Relaxed structures from a DFT study of the aqueous cleavage of the Ge-Ge bond of Ge(GeH3)(OH)2-GeH3 (a cluster model of germanium) by HF; 6 further explicit waters

They can include metastable forms and fragments. Learned potentials proposed many of the starting structures.

The reactants' complex (1 F, 3 Ge, 21 H and 8 O atoms, singlet), relaxed in B3LYP-D4 in a continuum of water:
33
pbc="F F F"
O -0.846 0.169 1.708
Ge -0.203 1.779 1.118
O 0.528 1.442 -0.53
Ge -2.071 3.278 0.64
Ge 1.577 2.323 2.699
F -0.193 -0.857 -3.858
O 1.143 -1.716 1.667
O -0.263 -3.12 -0.175
O 2.477 -0.486 -0.464
O 1.466 -2.3 -2.206
O -2.24 -1.245 -0.258
O -1.28 0.407 -2.171
H -1.463 -0.248 1.062
H 1.286 0.806 -0.489
H -2.738 3.692 1.965
H -1.558 4.534 -0.088
H -3.096 2.546 -0.246
H 2.687 1.261 2.597
H 1.007 2.343 4.129
H 2.154 3.708 2.357
H -0.688 -0.286 -3.103
H 0.437 -1.034 1.786
H 1.755 -1.297 1.023
H -0.406 -4.048 0.062
H 0.266 -2.72 0.568
H 2.202 -1.131 -1.17
H 3.414 -0.295 -0.617
H 0.829 -2.689 -1.565
H 0.907 -1.82 -2.854
H -1.638 -2.033 -0.244
H -3.144 -1.588 -0.197
H -1.733 -0.216 -1.545
H -0.575 0.839 -1.602

The products' complex (1 F, 3 Ge, 21 H and 8 O atoms, singlet), relaxed in B3LYP-D4 in a continuum of water:
33
pbc="F F F"
O -0.2 -0.375 1.099
Ge -0.348 -1.752 -0.036
O 0.61 -1.39 -1.511
Ge -2.549 -2.642 -0.6
Ge -2.655 -1.329 3.392
F 0.661 -2.934 0.858
O 2.146 2.098 -2.236
O -1.028 1.918 -0.061
O -0.389 0.94 -2.608
O 1.497 3.104 0.21
O 3.017 -0.241 -0.964
O 2.316 0.729 1.457
H -0.1 0.034 -2.343
H 1.517 -1.032 -1.31
H -2.378 -3.436 -1.902
H -2.999 -3.534 0.561
H -3.472 -1.434 -0.789
H -1.865 -0.177 4.036
H -3.314 -0.843 2.092
H -1.707 -2.499 3.086
H 3.844 -0.747 -0.979
H 2.584 1.286 -1.897
H 1.255 1.782 -2.503
H -0.219 2.456 0.096
H -0.581 0.463 0.709
H -0.942 1.64 -1
H -0.913 0.833 -3.416
H 1.733 4.035 0.338
H -3.749 -1.802 4.37
H 2.108 1.64 1.154
H 2.892 0.071 -0.027
H 1.788 2.864 -0.709
H 1.441 0.276 1.435

An intermediate (1 F, 3 Ge, 21 H and 8 O atoms, singlet), relaxed in B3LYP-D4 in a continuum of water:
33
pbc="F F F"
O -2.219 0.594 -1.115
Ge -0.499 1.314 -0.578
O -0.558 0.601 1.138
Ge 0.782 -0.029 -2.158
Ge -1.051 3.689 -0.663
F 1.389 2.033 0.048
O -2.923 -0.641 1.938
O 3.781 1.098 0.114
O -2.602 -1.917 -0.491
O 0.763 -1.49 1.558
O 3.306 -1.254 1.302
O -0.2 -3.092 -0.211
H -2.954 1.098 -0.732
H -1.456 0.266 1.378
H 1.862 -0.843 -1.423
H -0.123 -1.005 -2.94
H 1.483 0.9 -3.17
H -2.541 3.92 -1.003
H -0.751 4.344 0.701
H -0.193 4.389 -1.737
H 2.861 1.494 0.087
H -2.703 -1.193 2.704
H -2.931 -1.257 1.17
H 4.31 1.711 0.645
H 3.537 -0.371 0.894
H -3.294 -2.313 -1.041
H -2.481 -0.969 -0.818
H 0.43 -2.146 0.845
H 0.266 -0.581 1.379
H 3.742 -1.264 2.168
H 1.777 -1.37 1.452
H -1.098 -2.702 -0.393
H 0.287 -3.016 -1.046

An intermediate (1 F, 3 Ge, 21 H and 8 O atoms, singlet), relaxed in B3LYP-D4 in a continuum of water:
33
pbc="F F F"
O 1.473 -0.546 1.089
Ge 1.462 -1.284 -0.534
O 0.109 -0.44 -1.412
Ge 3.546 -1.577 -1.776
Ge 3.003 2.368 0.836
F 0.687 -2.85 -0.115
O -1.949 1.619 1.393
O -0.396 2.155 -0.575
O -0.88 -0.402 2.455
O -2.535 -1.22 -1.057
O -1.863 -2.651 1.219
O -4.017 0.689 0.165
H 1.992 0.322 1.09
H 0.245 -0.443 -2.375
H 4.515 -2.276 -0.818
H 4.002 -0.162 -2.145
H 3.212 -2.43 -3.005
H 4.208 2.665 -0.171
H 1.988 3.372 0.091
H 3.453 3.449 1.922
H -1.605 -0.936 -1.229
H -1.306 1.88 0.634
H -2.805 1.301 0.933
H -0.17 1.256 -0.912
H 0.459 2.546 -0.302
H -1.525 0.777 1.858
H 0.011 -0.425 2.023
H -1.323 -1.213 2.095
H -2.821 -1.689 -1.855
H -0.989 -2.956 0.915
H -2.234 -2.218 0.417
H -3.558 0 -0.382
H -4.39 1.32 -0.469

An intermediate (1 F, 3 Ge, 21 H and 8 O atoms, singlet), relaxed in B3LYP-D4 in a continuum of water:
33
pbc="F F F"
O 0.248 -1.049 -0.871
Ge -1.925 -0.23 -1.155
O -1.442 0.985 0.157
Ge -1.104 0.362 -3.378
Ge -2.635 -2.385 -0.239
F -3.64 0.54 -1.275
O 3.132 -0.476 1.407
O 0.767 -2 1.631
O -0.571 0.102 2.641
O 1.747 1.677 2.574
O 0.76 2.56 0.084
O 2.359 0.691 -1.026
H 0.997 -0.418 -1.006
H -2.212 1.553 0.329
H -2.202 1.109 -4.158
H 0.134 1.264 -3.231
H -0.717 -0.923 -4.132
H -2.666 -2.278 1.297
H -4.049 -2.703 -0.76
H -1.663 -3.5 -0.661
H 2.999 -0.121 0.502
H 2.317 0.946 2.24
H 2.412 -1.134 1.514
H 0.42 -1.468 0.009
H 0.478 -2.872 1.94
H 0.215 -1.326 2.114
H -0.951 0.388 1.777
H 0.22 0.683 2.744
H 1.451 2.131 1.755
H -0.087 2.043 0.05
H 0.555 3.44 -0.265
H 1.871 1.502 -0.737
H 2.781 0.907 -1.871
